compound & symmetry & system & theory & remark & formation enthalpy [eV/atom] & experiment \\
\hline
MgK₂GeS₄ & C2 & - & SevenNet-l3i5 (machine-learned potential) & - & -1.0 & - \\
Sn₂BaTe₃ & C2/c & - & HSE06 & - & -0.8 & - \\
TiZn₂Cu₄GeS₈ & Pm & - & HSE06 & - & -0.7 & - \\
WO3 & P63/mcm & - & r2SCAN+rVV10 & - & -2.3 & WO3 (monoclinic, P21/c): formation enthalpy -842.7 kJ/mol (298 K) \\
Al₃FeTi₃Si₂ & P6̄2m & - & HSE06 & - & -0.4 & - \\
ZnMn₂C & R3m & - & r²SCAN & doubtful & -0.1 & - \\
HfIr2In & I4/mmm & - & r²SCAN & - & -0.8 & - \\
AgMgCl₃ & P2₁/m & - & LDA & doubtful: it includes the strain energy of another functional's geometry & -1.4 & - \\
Au₄BaAs₂ & C2/m & - & r2SCAN+SOC & - & -0.4 & - \\
Pt₂Ta & Pnma & - & SevenNet-0 (machine-learned potential) & - & -0.7 & - \\
TiNb2Mo6 & P-1 & - & r2SCAN+SOC & doubtful: it includes the strain energy of another functional's geometry & -0.1 & - \\
Ba4Cd4P4BrCl3 & R3m & - & LDA & doubtful: it includes the strain energy of another functional's geometry & -1.3 & - \\
CmPd₃ & Pm3̄m & - & LDA & not the ground state; doubtful: it includes the strain energy of another functional's geometry & -0.8 & - \\
Zr₃S₂Te₄ & R3 & - & r2SCAN+D3(BJ) & - & -1.3 & - \\
ordered YIn₀.₂Al₀.₈ & P4/mmm & - & SOGGA & doubtful: it includes the strain energy of another functional's geometry & -0.4 & - \\
AgNa₅As₂S₈ & Pm & - & PBEsol & - & -0.6 & - \\
Sn₄Pt₃IrMn₄ & P4̄3m & - & PBEsol & - & -0.2 & - \\
SrTeH₆ & C2/m & - & PBEsol & - & 0.3 & - \\
Ni₂Pd₂Ru₄Si₇Ge & Cm & - & HSE06 & - & -0.7 & - \\
V₂TiZrN₄ & R3̄m & - & SevenNet-0 (machine-learned potential) & - & -1.3 & - \\
Zn₃Cd₃Te₃SSe₂ & Cm & - & HSE06 & - & -0.7 & - \\
Mg₂EuSiGe & Cmcm & - & PET-OMat-S (machine-learned potential) & - & -0.4 & - \\
Ga₂Pd₂ScLa & P3̄m1 & - & BLYP & doubtful: it includes the strain energy of another functional's geometry & -0.8 & - \\
Cu₅Au₂Pd₄ & C2/m & - & r2SCAN+SOC & - & -0.1 & - \\
Mo2Co3RhCu2 & C222 & - & LDA & doubtful: it includes the strain energy of another functional's geometry & 0.0 & - \\
Ni₃AsS & Pmc2₁ & - & PBEsol & - & -0.4 & - \\
Ga₂CuIr₂FeHf₂ & P4̄m2 & - & rVV10 & doubtful: it includes the strain energy of another functional's geometry & -0.5 & - \\
Ga₂Pt₄Ca₃ & C2/m & - & vdW-DF-cx & doubtful: it includes the strain energy of another functional's geometry & -0.9 & - \\
SnGa₂Au₂ & P6₃/mmc & - & PBEsol & - & -0.2 & - \\
Be2Cd2Sn3PbAs8 & C2 & - & PBEsol & - & -0.1 & - \\
TiHfSSe₃ & C2/m & 2D slab, 1L & PET-OMat-S (machine-learned potential) & doubtful: it includes the strain energy of another functional's geometry & -1.3 & - \\
AgAu₂ & Cmcm & - & r²SCAN & - & -0.1 & - \\